Computed values

DFT (PBEsol) run on Si3C2 (Cm), (001) plane strained biaxially by +1.6%, remaining dimensions unchanged finished: density of states within about 0.2 eV of the Fermi level = 0.159 states/eV per atom, energy relative to the unstrained cell = 6.657 meV/atom, mean in-plane stress, positive in tension = 5.483 GPa
rSCAN run on B2 ruthenium aluminide (Pm-3m) finished: density of states within about 0.2 eV of the Fermi level = 0.765 states/eV per atom, mean Fermi velocity = 5.769 10⁵ m/s